{"compound": "InGaAl2O6", "space_group": "C2/c", "method": "G0W0 from r²SCAN", "calculated excess of the least direct gap over the band gap by G0W0, before the exciton [eV]": 0.00}
{"compound": "Y3InO6", "space_group": "Ia-3", "method": "G0W0 from r²SCAN", "calculated excess of the least direct gap over the band gap by G0W0, before the exciton [eV]": 0.08}